Computed values

PBEsol with a finer k-mesh on r2SCAN+rVV10 geometries run on a shorted capacitor of polar (Pca21) Hf0.5Zr0.5O2 (001) between Mo(110) electrodes, 8 cation planes thick, ordered alloy, bcc Mo strained to fit the film, abrupt single-domain model, polarization counted from cubic fluorite, polarized from bottom to top, with one added O atom between cation planes 6 and 7 from the bottom, one per 79 Å², neutral cell (remark: not checked against measurements; includes a change in the film far from the defect) finished: energy to add one O relative to O2 at 0 K, uncorrected = -1.73 eV